formula; symmetry; case; functional; remark; a_iso(²⁷Al) [MHz]; ²⁷Al anisotropic hyperfine constant b (A∥ = a + 2b) [MHz]
wurtzite AlN; P63mc, No. 186; Ca replacing Al neighboring Ga replacing Al (Ca_Al–Ga_Al), charge +1, spin 1, about C1 symmetry, nucleus: Al with 4 N at 1.85 to 1.91 Å, 3.93 Å from the atom with the most spin; PBEsol on HSE06 geometries; the isotropic part lacks core polarization; -9.56; 0.21
sapphire (Al2O3); -; Ca replacing Al (Ca_Al), charge +1, spin 1, about C1 symmetry, nucleus: Al with 6 O at 1.80 to 2.12 Å, 2.12 Å from the atom with the most spin; PBEsol on HSE06 geometries; the isotropic part lacks core polarization; -7.35; 0.10
wurtzite GaN; -; Al replacing Ga neighboring Li replacing Ga (Al_Ga–Li_Ga), charge 0, spin 1, about C1 symmetry, nucleus: Al with 4 N at 1.84 to 1.92 Å, part of the defect, 3.86 Å from the atom with the most spin; r2SCAN on HSE06 geometries; the isotropic part lacks core polarization; -2.26; 0.20
cubic diamond (C); -; Al substitutional neighboring an O substitutional (Al_C–O_C), charge 0, spin 1/2, about Cs symmetry, nucleus: Al with 1 O at 1.71 Å and 3 C at 1.77 to 1.80 Å, part of the defect, 2.66 Å from the atom with the most spin; r2SCAN on HSE06 geometries; the isotropic part lacks core polarization; -3.34; 1.16